Calculated properties

| Crystal | Space group | Case | Functional | Remark | Result |
|---|---|---|---|---|---|
| Zr2RhNi6 | C2/m | - | r2SCAN | - | shortest distance between two atoms 2.314 Å |
| TaMo3C2N2 | P-6m2 | (11-20) surface, 4.3 Å film | r2SCAN | - | work function 4.08 eV |
| ordered CdSe0.625Te0.375 | Pm | Cl-on-Se substitution (ClSe) (site 1 of 5), substitution level 1/10 | PBEsol | doubtful | substitution energy 0.49 eV |
| Sc4Ir3Ag | R-3m | neutral vacant Sc site (VSc) (next to 3 Ag, 5 Ir and 6 Sc), simulation box of 32 atoms | HSE06 | - | density of states within about 0.4 eV of the Fermi level 0.427 states/eV per atom |
| ordered TiW0.5Mo0.5Te4 | Pmm2 | neutral vacant Te site (VTe) (next to 1 Mo and 2 Ti), simulation box of 24 atoms | rVV10 | - | density of states within about 0.4 eV of the Fermi level 0.621 states/eV per atom |
| ordered In0.375Ga0.625N | Pm | neutral vacant N site (VN) (site 6 of 8), pure-element reservoirs, 32-atom supercell | PBEsol+D3 | doubtful: it includes the strain energy of another functional's geometry | formation energy 2.91 eV |
| PbTi3O7 | P21/m | Ge-on-Pb substitution (GePb), substitution level 1/4 | HSE06 | - | theoretical widest gap near the Fermi level 2.620 eV; theoretical gap between filled and empty levels 2.620 eV |
| Cr2ZnC | R-3m | (11-20) surface, 8.4 Å film | LDA | - | net magnetic moment 0.45 μB/atom |
| ScBiFe2O6 | R3 | - | r2SCAN | - | lattice constant a 5.398 Å; lattice constant c 14.02 Å |
| Nb6Mn5Ru(001) surface | Immm | thickness t = 6.5 Å | PBEsol+SOC | - | surface energy 2.88 J/m2 |
| Pd3AuBi2Sb6 | R-3 | - | OFR2 | - | theoretical band gap 0.00 eV |
| SrLaSi4(100) surface | I-4m2 | thickness t = 8.7 Å | PBEsol | - | theoretical band gap 0.00 eV |
| AcZnPO | P4/nmm | S-on-P substitution (SP), substitution level 1/8 | HSE06 | doubtful | substitution energy -0.05 eV |
| AuCuIn(001) surface | I4/mmm | thickness t = 13.6 Å | r2SCAN | - | mean distance to the nearest neighbour 2.700 Å; distance between the film's outermost nuclei 11.12 Å; shortest distance between two atoms 2.640 Å |
| Sc3C2Sb | P63/mmc | neutral Sc-on-Sb antisite defect (ScSb), pure-element reservoirs, 36-atom supercell | r2SCAN-L | doubtful: it includes the strain energy of another functional's geometry | formation energy 0.97 eV |
| ordered SnS1.5Se0.5 | - | Bi-on-Se substitution (BiSe) in a sheet, substitution level 1/6 | r2SCAN+D3(BJ)-ATM | - | substitution energy 2.19 eV |
| V2CS2 | P-3m1 | 2D sheet, layer number N = 1 | rVV10 | - | cleavage energy 0.49 J/m2 |
| Pt4Se3SO16 | Imm2 | - | PBEsol | - | formation energy -0.61 eV/atom |
| TiSi3C4 | Cm | - | r2SCAN | - | volume 11.0 Å³/atom |
| Al5PSb2As2 | Cm | - | PBEsol | doubtful | static dielectric constant 12.4 |
| Mo3Al8 | C2/m | vanadium-on-Mo substitution (11-fold site), substitution level 1/9 | mBEEF | - | density of states within about 0.4 eV of the Fermi level 0.257 states/eV per atom |
| Sr3Zn2Sn4 | C2/m | - | BEEF-vdW | doubtful: it includes the strain energy of another functional's geometry | formation energy -0.49 eV/atom |
| Cs2NbClI5 | I4mm | K-on-Cs substitution (KCs), 25% K-doped | PBEsol | - | density of states within about 0.4 eV of the Fermi level 0.743 states/eV per atom |
| Sc5AsTe5 | C2/m | - | SOGGA | doubtful: it includes the strain energy of another functional's geometry | formation energy -1.24 eV/atom |
| Zr3CAs(110) surface | Cmcm | thickness t = 6.6 Å | PET-OMAD-S (machine-learned potential) | - | surface energy 2.21 J/m2 |
| CaLaSe2(001) surface | I41/amd | thickness t = 14.8 Å | HSE06 | - | theoretical band gap 0.00 eV |
| InGa3Al2N6 | P31m | (10-10) surface, 4.8 Å film | LDA | - | theoretical band gap 1.33 eV |
| Ga3AlAs3Sb | R3m | neutral Al vacancy (next to 1 As and 3 Sb), 48-atom cell | GAM | - | theoretical gap between filled and empty levels 0.000 eV |
| Sr6S5Se | C2/m | (010) surface, 6.4 Å film | PBEsol | - | surface energy 0.98 J/m2 |
| Pb5SnS6(110) surface | P2/m | thickness t = 10.8 Å | LDA | doubtful: it includes the strain energy of another functional's geometry | surface energy 0.62 J/m2 |
| HfTi2VN4 | P4mm | neutral vacant N site (Va_N) (next to 1 Hf, 1 Ti and 4 V), pure-element reservoirs, 32-atom supercell | r2SCAN | doubtful: the cells may be in different spin or electronic states, so their differences needn't come from the stated change | formation energy 1.94 eV |
| Y3ZnAg2 | P-3m1 | - | SCAN | doubtful: it includes the strain energy of another functional's geometry | formation energy -0.44 eV/atom |